DFT results

Within PBEsol on HSE06 geometries, a Si dangling bond (backed by three Si) (charge +1; 1.0 Å into the Si from the interface; nearest its centre are Si at 0.0 Å, Si at 2.3 Å and Si at 2.3 Å) in a stack of HfSiO4 on Si(001) (remark: atoms' shifts narrowly missed their lab check; one small model of the interface) is found to have an initial-state Si 2p XPS shift produced by the defect at a single atomic site 3.5 Å from its center of 0.34 eV, an initial-state Si 2p XPS shift produced by the defect at a single atomic site 3.6 Å from its center of 0.32 eV, an initial-state Si 2p XPS shift produced by the defect at a single atomic site 3.7 Å from its center of 0.31 eV, an initial-state contribution to the defect-induced Si 2p binding-energy shift ΔEB, averaged over 2 atoms 4.0 Å from the defect center (algebraically lower of 2 distinct shifts at that distance) of 0.30 eV, an average initial-state Si 2p BE shift due to the defect for the 2 atoms in the higher-valued of 2 groups 4.0 Å from its center of 0.38 eV and an initial-state O 1s XPS shift produced by the defect at a single atomic site 4.1 Å from its center of 0.36 eV.
Within PBEsol on HSE06 geometries, a regular Si-Si bond with added H (charge +1; 1.9 Å into the Si from the interface; nearest its centre are H at 0.3 Å, Si at 1.6 Å and Si at 1.6 Å) in a stack of Si(001) with an overlayer of SiO₂ (model 2) (remark: atoms' shifts narrowly missed their lab check; one small model of the interface) is found to have a mean defect-induced chemical shift of the silicon 2p binding energy (initial state, 2 atoms at 1.6 Å from the defect centre) of 0.99 eV, a mean defect-induced chemical shift of the oxygen 1s binding energy (initial state, 2 atoms at 2.5 Å from the defect centre) of 0.83 eV, an initial-state O 1s XPS shift produced by the defect at a single atomic site 2.8 Å from its center of 0.62 eV, an initial-state Si 2p XPS shift produced by the defect at a single atomic site 2.8 Å from its center of 0.49 eV, an initial-state Si 2p XPS shift produced by the defect at a single atomic site 3.1 Å from its center of 0.45 eV and an initial-state O 1s XPS shift produced by the defect at a single atomic site 3.2 Å from its center of 0.46 eV.